Simulation summary

At the r²SCAN level, tetragonal ordered CaS$_{0.5}$Te$_{0.5}$ [P4/mmm] (remark: without LO-TO splitting) shows a highest optical phonon frequency at Γ of 239 cm⁻¹. At the MACE-MPA-0 (machine-learned potential) level, cubic ScNiSn [F-43m] shows a bulk modulus K of 83 GPa.